Simulation summary

r2SCAN+rVV10 predicts that amorphous Si50K30P15Na5 oxide (remark: a learned potential made the glass; this method failed its lab check; its conductivities tend to be low) has an AF thermal conductivity at 300 K of 0.530 W/m-K and a thermal diffusivity (300 K) of 0.313 mm²/s.

r2SCAN+rVV10 gives a-Te₈₈Si₁₂ (remark: a learned potential made the glass; this method failed its lab check; its conductivities tend to be low) an AF thermal conductivity at 300 K of 0.120 W/m-K and a thermal diffusivity (300 K) of 0.110 mm²/s.

r2SCAN+rVV10 gives a-SnO₂-WO₃-SiO₂ (18 mol% WO₃ and 10 mol% SiO₂, balance SnO₂) (remark: a learned potential made the glass; this method failed its lab check; its conductivities tend to be low) an AF thermal conductivity at 300 K of 0.639 W/m-K and a thermal diffusivity (300 K) of 0.286 mm²/s.

r2SCAN+rVV10 gives a-SiO₂-Al₂O₃-SrO-Li₂O (13.7 mol% SrO, 8.6 mol% Al₂O₃ and 5.7 mol% Li₂O, balance SiO₂) (remark: a learned potential made the glass; this method failed its lab check; its conductivities tend to be low) an AF thermal conductivity at 300 K of 0.811 W/m-K and a thermal diffusivity (300 K) of 0.444 mm²/s.